Computed values

r2SCAN+rVV10 predicts that C_i in molybdenite (molybdenum disulphide) in P63/mmc has a nearest-neighbor C-S distance (charge state -1) of 1.66 Å and a nearest-neighbor C-S distance (charge state -2) of 1.68 Å.

HSE06 ΔSCF on r2SCAN+rVV10 geometries gives an O atom (bonded to N) of intact adsorbed N2O on OH-terminated amorphous HfO2 (6.7 OH nm⁻²) (θ = 0.84 nm⁻²) (remark: not checked against measurements; one small patch, and a learned potential made the glass; less sure, as electrons probably drifted into a level that the hole pulls down) an O 1s core-level shift with respect to N-bound O in gaseous N2O of -1.48 eV.

r²SCAN predicts that rock salt scandium monoselenide (crystal structure from r2SCAN) (remark: the lattice has imaginary phonons at 295 K in one or more functionals) has a mean Fermi velocity vF of 7.05 ×10⁵ m/s.

harmonic transition-state theory on r2SCAN+rVV10//rev-vdW-DF2 gives CNH2* → CNH* + H* on the Si-terminated tetragonal WSi2(112) surface (remark: the same calculation in rev-vdW-DF2 missed its lab check on barriers; the surface itself rearranges) a log10 of the forward rate constant in s⁻¹ at 200 °C of 2.7, a log10 of the forward rate constant in s⁻¹ at 300 °C of 4.5, a log10 of the forward rate constant in s⁻¹ at 400 °C of 5.8 and a log10 of the reverse rate coefficient in s⁻¹ per surface site at 300 °C, for unit coverages of the reacting species of 1.2.